Calculated properties

We ran PBEsol on Fr6S2IBr (space group P-6m2) and found that its electron effective mass m* is 0.28 mₑ. We ran LAK on trigonal K$_{2}$FrF$_{3}$ (space group P-3m1) and found that its electron effective mass m* is 0.40 mₑ. We ran mTASK on CsAlC2S3O3 (space group P1) (remark: doubtful) and found that its electron effective mass m* is 3.79 mₑ. We ran HSEsol on trigonal ordered Hg$_{0.25}$Mg$_{0.75}$S$_{0.5}$Te$_{0.5}$ (space group P3m1) and found that its electron effective mass m* is 0.18 mₑ. We ran rVV10 on triclinic WSeCl$_{4}$ (space group P-1) (remark: doubtful) and found that its electron effective mass m* is 2.67 mₑ. When orthorhombic InBiSr$_{2}$S$_{5}$ (space group Cmc2$_{1}$) is calculated with SG4, the electron effective mass m* is 0.28 mₑ. When monoclinic Al$_{2}$SSe$_{2}$ (space group C2/m) is calculated with r2SCAN, the electron effective mass m* is 0.45 mₑ. We ran PBEsol on tetragonal Ca$_{2}$NaPO (space group P4/mmm) and found that its electron effective mass m* is 0.24 mₑ. When monoclinic Mg$_{3}$CaO$_{2}$S$_{2}$ (space group C2) is calculated with PBEsol, the electron effective mass m* is 0.28 mₑ. When Sc4Al3InO12 (space group P-1) is calculated with r2SCAN, the electron effective mass m* is 3.25 mₑ. When K2ZnCdSTe2 (space group Cm) is calculated with PBEsol (remark: doubtful), the electron effective mass m* is 0.32 mₑ. We ran r2SCAN on monoclinic ordered MgAl$_{1.5}$Ga$_{0.5}$O$_{4}$ (space group Cm) and found that its electron effective mass m* is 0.40 mₑ. When rhombohedral InCa$_{2}$IO$_{6}$ (space group R3) is calculated with PBEsol, the electron effective mass m* is 0.96 mₑ. We ran MS2 on ZrPtPb (space group F-43m) and found that its electron effective mass m* is 0.77 mₑ. When orthorhombic TiScNO$_{2}$ (space group I2$_{1}$2$_{1}$2$_{1}$) is calculated with PBEsol, the electron effective mass m* is 0.66 mₑ. We ran LDA on orthorhombic ordered Cs$_{2.5}$Na$_{0.5}$H$_{2}$F (space group Cmmm) and found that its electron effective mass m* is 0.86 mₑ. When FrCsAgInCl6 (space group F-43m) is calculated with PBEsol+SOC, the electron effective mass m* is 0.26 mₑ. When tetragonal Na$_{2}$CsSbSe$_{4}$ (space group I-42m) is calculated with r²SCAN+SOC, the electron effective mass m* is 0.82 mₑ. When orthorhombic AuLuSrS$_{3}$ (space group Cmcm) is calculated with vdW-DF, the electron effective mass m* is 0.74 mₑ. We ran PBEsol on Ba3Sc2S6 (space group I4/mmm) and found that its electron effective mass m* is 0.96 mₑ. When Hg2PI2 (space group P-1) is calculated with HSE06+D3(BJ) (remark: doubtful), the electron effective mass m* is 0.45 mₑ. When Fr2K2Br3Cl (space group Pm) is calculated with HSE06, the electron effective mass m* is 0.37 mₑ. We ran r2SCAN on rhombohedral HgRuSrH$_{6}$ (space group R3m) (remark: doubtful) and found that its electron effective mass m* is 2.01 mₑ. We ran revTPSS on trigonal SnTiHfO$_{6}$ (space group P312) and found that its electron effective mass m* is 0.82 mₑ. We ran r2SCAN on monoclinic CuAuRb$_{2}$Se$_{2}$ (space group C2/m) and found that its electron effective mass m* is 0.37 mₑ. When monoclinic ordered PbZr$_{0.5}$Ti$_{0.5}$O$_{3}$ (space group Pm) is calculated with PBEsol, the electron effective mass m* is 0.61 mₑ. When orthorhombic BeMg$_{3}$SeTe$_{3}$ (space group Pmm2) is calculated with mBJ, the electron effective mass m* is 0.32 mₑ. When monoclinic BiSbTe$_{2}$Cl$_{2}$ (space group Pm) is calculated with GLLB-SC, the electron effective mass m* is 0.22 mₑ. We ran TASK on rhombohedral LaCsTe$_{2}$ (space group R3m) and found that its electron effective mass m* is 0.85 mₑ. When rhombohedral AlGa$_{2}$BAs$_{4}$ (space group R3m) is calculated with rMS-RPBEl (remark: doubtful: the gap is so narrow that the bands may be inverted), the electron effective mass m* is 0.10 mₑ. When monoclinic ScAlGe$_{2}$O$_{7}$ (space group C2) is calculated with TASK (remark: doubtful), the electron effective mass m* is 0.93 mₑ. We ran r2SCAN on Cs2ZnCl2Br2 (space group I4/mmm) and found that its electron effective mass m* is 0.51 mₑ.